Formula	Space group	System	Functional	Remark	E$_f$ [eV atom⁻¹]
Cs2LiCrBr6	P-3m1	-	vdW-DF2	doubtful: it includes the strain energy of another functional's geometry	-1.7
orthorhombic Li$_4$CuNCl$_2$	Immm, #71	-	GGA-PBEsol	-	-1.1
orthorhombic WCrB	Immm, #71	-	r2SCAN meta-GGA	-	-0.2
rhombohedral CdIn$_4$As$_4$Se	R3m, #160	-	r²SCAN+rVV10	-	-0.4
orthorhombic Ni$_7$PtCu	Fmm2, #42	-	SevenNet-l3i5 (machine-learned potential)	-	0.0
monoclinic NbMoS$_3$Se	Pm, #6	sheet, number of layers: 1	r2SCAN meta-GGA	doubtful: it includes the strain energy of another functional's geometry	-1.0
rhombohedral Ca$_2$HgI$_4$	R$\bar{3}$m, #166	-	r²SCAN+rVV10	-	-1.8
monoclinic TiVWFe$_7$Co$_2$	Cm, #8	-	r2SCAN meta-GGA	doubtful: it includes the strain energy of another functional's geometry	0.2
rhombohedral Ge$_2$SnN$_4$	R3m, #160	-	SevenNet-0 (machine-learned potential)	-	0.1
orthorhombic AlGa$_3$Sb$_2$As$_2$	Amm2, #38	-	GGA-PBEsol	-	-0.1
hexagonal BiSbSi$_3$S$_9$	P6$_3$, #173	-	PET-MAD-S 1.6 (machine-learned potential)	-	-0.5
orthorhombic ZrAsS	Immm, #71	-	MS0	doubtful: it includes the strain energy of another functional's geometry	-1.3
monoclinic PdAu$_2$Sn$_2$	C2/c, #15	-	GGA-PBEsol	-	-0.3
orthorhombic ordered K$_{0.2}$Na$_{0.8}$I	Immm, #71	-	HSE06 hybrid DFT	-	-1.5
monoclinic ZrPtSe$_4$	C2/m, #12	-	r²SCAN+rVV10+SOC	doubtful: it includes the strain energy of another functional's geometry	-1.0
Ti3S2SeTe3	R3	-	rev-vdW-DF2	-	-1.1
ZrTiI4	Cm	sheet, 1 layer	r²SCAN+D3(BJ)-ATM+SOC	doubtful: it includes the strain energy of another functional's geometry	-1.1
Ni3GeTe2	P63/mmc	sheet, 1 layer	rVV10	-	-0.1
tolovkite (IrSbS)	P2$_1$3, #198	-	GGA-PBEsol	-	-0.5
monoclinic Ba$_4$Zn$_3$CdO$_4$S$_4$	Cm, #8	-	r2SCAN meta-GGA	doubtful: it includes the strain energy of another functional's geometry	-2.0
Al3B3N3SbP2	P31m	-	vdW-DF3-opt2	-	-0.7
orthorhombic GeSSe	Pmm2, #25	sheet, number of layers: 1	MS1	doubtful: it includes the strain energy of another functional's geometry	-0.3
NbMnAs	P-62m	-	PET-OMat-S (machine-learned potential)	not the ground state	-0.4
orthorhombic Ag$_6$CuPt$_7$	Amm2, #38	-	MACE-MPA-0 (machine-learned potential)	-	0.0
orthorhombic SrHN	Cmcm, #63	-	DFT-LDA	doubtful: it includes the strain energy of another functional's geometry	-0.9
tetragonal SrCuCrAs$_2$	I$\bar{4}$m2, #119	-	HSE06 hybrid DFT	doubtful: it includes the strain energy of another functional's geometry	-0.6
monoclinic VMo$_3$B$_4$	Pm, #6	-	r2SCAN meta-GGA	-	-0.6
tetragonal ordered Zr$_{0.5}$Ti$_{0.5}$N	I4$_1$/amd, #141	-	PET-OMAD-S (machine-learned potential)	-	-1.9
rhombohedral Y$_2$Pt$_6$P	R$\bar{3}$m, #166	-	MACE-MPA-0 (machine-learned potential)	-	-1.0
Pt4Ni3Sn	I4/mmm	-	r2SCAN meta-GGA	doubtful	-0.2
Cu2Sb3	R-3c	-	SG4	doubtful: it includes the strain energy of another functional's geometry	0.0
monoclinic SrHg$_2$InBi	C2/m, #12	-	r2SCAN meta-GGA	-	-0.4